Computed values

crystal, system, method, remark, out-of-plane IR intensity per cell [km/mol]
"SiO2(101) (α-cristobalite, 4.9 single silanols/nm²)", "band of the C-H stretch of CH3 bonded to N (one mode per cell) at the reacting site after the step Hf-O-H* + Hf(NMe2)4 → Hf-O-Hf(NMe2)3* + HNMe2 (earlier: HfCl4 binds at O-H and loses Cl as HCl, then H2O replaces the grafted group's Cl with OH, releasing HCl (three times)), slab model with a cell area of 1.6 nm²", rev-vdW-DF2, not checked against measurements; the product may have lower forms, 18